{"compound": "tetragonal P4mm BaTiO3(001) ferroelectric capacitor with Cr(001) electrodes under short-circuit boundary conditions", "system": "17 cation planes thick, ending in BaO, bcc Cr strained to fit the film, started as one domain, polarity named as it started, at the interface that the polarization points away from", "method": "r2SCAN+rVV10", "remark": "not checked against measurements; the film split into two opposed domains, so its polarization and field are only means", "areal density of contacts from the film's O to the electrode's Cr [per nm²]": 6.4, "shortest length of contacts from the film's O to the electrode's Cr [Å]": 1.76, "mean length of contacts from the film's O to the electrode's Cr [Å]": 1.76, "areal density of contacts from the film's Ba to the electrode's Cr [per nm²]": 31.8, "shortest length of contacts from the film's Ba to the electrode's Cr [Å]": 2.73, "mean length of contacts from the film's Ba to the electrode's Cr [Å]": 3.46}